Calculated properties

Tl2Cu6SeS3 in Cm
functional: r2SCAN+SOC
remark: doubtful: it includes the strain energy of another functional's geometry
mixing enthalpy with respect to C2/m TlCu3Se2 and C2/m TlCu3S2: 2.681 meV per atom

Cu3 S1 Se1 Tl1 in C2/m
functional: WC
remark: doubtful: it includes the strain energy of another functional's geometry
mixing enthalpy with respect to C2/m TlCu3Se2 and C2/m TlCu3S2: 6.083 meV per atom